Simulation summary

We ran r2SCAN+rVV10 on demicheleite-(Br) (bismuth sulfobromide) (Pnma, #62) and found that its D_calc is 6.50 g/cm³, its formation energy ΔE_cp relative to the most competing phases is -41 meV/atom and its E_coh per atom is 3.02 eV per atom. In the lab, it shows a density of 6.83 g/cm³ (298 K, X-ray). We ran r2SCAN on FeNiSiP (P21/m) and found that its D_calc is 6.17 g/cm³, its formation energy ΔE_cp relative to the most competing phases is 63 meV/atom, its E_coh per atom is 4.74 eV per atom and its DOS at E_F is 0.37 per eV per atom.